First-principles data

DFT-r2SCAN run on SnRh6Mo in P4/mmm, +2% biaxial strain in the (001) plane finished: lattice strain perpendicular to the (001) planes = -1.974 %
DFT-r2SCAN run on Co4SrBaP8 in P4/mmm, +1% biaxial strain in the (001) plane finished: lattice strain perpendicular to the (001) planes = -0.689 %
DFT-PBEsol run on Zn6CuMn in P4/mmm, +2% biaxial strain in the (001) plane finished: lattice strain perpendicular to the (001) planes = -2.902 %
DFT-PBEsol run on CuAlCo5 in I4mm, +1.6% biaxial strain in the (001) plane finished: lattice strain perpendicular to the (001) planes = -2.612 %
DFT-r2SCAN run on Pt3ZrSr2Sb4 in P-4m2, +1.2% biaxial strain in the (001) plane finished: lattice strain perpendicular to the (001) planes = -1.401 %
DFT-r2SCAN run on PbPd7P2 in I4/mmm, -1.2% biaxial strain in the (001) plane finished: lattice strain perpendicular to the (001) planes = 1.226 %
DFT-r2SCAN run on Fe4TiSi3 in P4/mmm, -1% biaxial strain in the (001) plane finished: lattice strain perpendicular to the (001) planes = 0.594 %
DFT-r2SCAN run on RhTa4 in I4/m, +3% biaxial strain in the (001) plane finished: lattice strain perpendicular to the (001) planes = -3.509 %